Simulation summary

Task: estimate the DFT-HSE06 result for Cu on Ga's site near the interface of amorphous SiO2 on amorphous InGaZnO4 (2.8 Å into the amorphous InGaZnO4 from interface 1) (remark: one site in one model; a metastable level; the glass itself may hold the carrier; includes a wider rearrangement of the stack).
Answer: (0/-1) charge transition level above the VBM of amorphous InGaZnO4 0.89 eV